Calculated properties

compound; symmetry; method; remark; formation energy per atom [eV atom⁻¹]
Mo2 Rh1 V3; #123; LDA; doubtful: it includes the strain energy of another functional's geometry; -0.18
ordered TiAuAl0.25In0.75; #44; SevenNet-0 (machine-learned potential); -; -0.37